Calculated properties

compound, symmetry, system, theory, remark, result
Mg2Sn2AsP3, C2, "(001) surface, ending in half a plane of As over Mg", r²SCAN+rVV10, -, height of occupied surface states above the valence-band maximum (VBM) 0.10 eV; depth of empty surface states below the conduction band minimum 0.23 eV; mean in-plane tensile surface stress 2.1 N/m
B20 rhodium monosilicide, -, "(100) surface, outermost layer RhSi, subsurface RhSi", DFT (r2SCAN), -, outward displacement of the outermost Si atoms relative to the slab centre -0.14 angstrom; outward displacement of the outermost Rh atoms relative to the slab centre -0.13 angstrom
rhombohedral chromic bromide, "R3̄, #148", -, r²SCAN+U+rVV10, -, M_tot (monolayer) 3 μB per formula unit; monolayer thickness t (top to bottom atomic plane) 2.88 angstrom; monolayer strain on release from the crystal 0.0 %; interlayer distance in the bulk crystal 6.11 angstrom; shortest interatomic distance between layers 3.84 angstrom
trigonal Cd1 Cl6 Ni2, "P3̄1m, #162", -, r²SCAN+U+rVV10, -, monolayer electron affinity χ 4.51 eV; M_tot (monolayer) 4 μB per formula unit; monolayer thickness t (top to bottom atomic plane) 2.74 angstrom; monolayer strain on release from the crystal 0.0 %; interlayer distance in the bulk crystal 5.82 angstrom; shortest interatomic distance between layers 3.56 angstrom
rutile SnO2, P42/mnm, F on O's site next to a vacancy of Sn, DFT (r2SCAN), the host may rearrange around F_O–v_Sn(0); F_O–v_Sn can rearrange into a lower defect; the host may rearrange around v_Sn(-1); v_Sn can rearrange into a lower defect, binding energy E_b (> 0 is attractive) for (F_O–Vac_Sn)× from F_O• + Vac_Sn′ 1.84 eV
monoclinic Ni3 Pt1 Si4, "P2₁/m, #11", "(100) surface, outermost layer half a plane of Si, subsurface Si and Ni₂Pt₂", DFT (r2SCAN), -, WF 4.93 eV
Ti₃GaC₂ MAX phase, -, "(101̄2) surface, outermost layer half a plane of Ga₂C₂, subsurface Ti", DFT (r2SCAN), -, surface energy γ 2.59 J/m²
CoNbO4, C2/m, "(100) surface, ending in O over Nb", r²SCAN+U, -, height of occupied surface states above the valence-band maximum (VBM) 0.64 eV; depth of empty surface states below the conduction band minimum 0.13 eV; mean in-plane tensile surface stress -0.3 N/m